AlN, neutral N self-interstitial (N_i), periodic cell with 36 atoms
functional: DFT (PBEsol)
net spin moment of the cell: 1 μB
largest spin moment on one atom: 0.275 μB

LiNaAg2O2 (C2/c, #15), Co dopant on a Li site (Co_Li), 1/4 substitution
functional: PBE+rVV10L
remark: doubtful: it includes the strain energy of another functional's geometry
substitution energy: 3.10 eV

In3GaSeS3 (Pm, #6)
functional: PET-OMat-S+D3(BJ) (machine-learned potential)
bulk modulus: 30 GPa

BN, C substituting for N in a sheet, 6.25% C
functional: DFT (PBEsol)
ionization potential: 5.66 eV

IrAsI (P3m1, #156), two-dimensional structure, N = 3 layers
functional: optB88-vdW
density of states within about 0.2 eV of the Fermi level: 0.685 states/eV per atom

CSi3 (R3m, #160), (11-20) surface plane, 6.6 Å thick
functional: DFT (PBEsol)
density of states within about 0.2 eV of the Fermi level: 0.335 states/eV per atom

NbWS4 (P-6m2, #187), neutral O interstitial defect (O_i), pure-element reservoirs, 24-atom supercell
functional: PBE+D3(BJ)
defect formation energy: -0.27 eV

α-SnO
functional: PBE+D3(BJ)
energy of formation: -1.31 eV per atom
experiment: formation enthalpy = -285.8 kJ/mol, or -1.481 eV/atom (romarchite)

Sc4InN5 (I4/mmm), (110) surface, 9.1 Å film
functional: HSE03
calculated smallest direct gap: 1.752 eV

InGaAl2O6 (R3, #146)
functional: DFT (PBE)
lattice constant a: 5.069 Å
lattice constant c: 13.49 Å

BiSb3Te6 (Pm, #6)
functional: PBE+D3(BJ)
energy of formation: -0.15 eV per atom

ScGeSbTe4 (R3m, #160), Mg dopant on a Sb site (Mg_Sb), 1/4 substitution
functional: r2SCAN+rVV10
density of states within about 0.4 eV of the Fermi level: 0.112 states/eV per atom

Ga3AlN3As (P3m1), O substituting for N (site 3 of 3), 1 in 12
functional: DFT (PBE)
substitution energy: -1.24 eV

WN (P63mc, #186), (10-10) surface plane, 7.5 Å thick
functional: DFT (PBEsol)
mean distance to the nearest neighbour: 1.968 Å
distance between the film's outermost nuclei: 5.910 Å
shortest distance between two atoms: 1.912 Å

Ag (R-3m), (0001) surface, 14.6 Å film
functional: r2SCAN meta-GGA
remark: doubtful: it includes the strain energy of another functional's geometry
surface energy: 0.90 J/m²
experiment: Ag (Fm-3m): mean surface energy = 1.14 J/m²

Pb2MoWO8 (I-4, #82)
functional: DFT (PBE)
volume: 15.6 Å³ per atom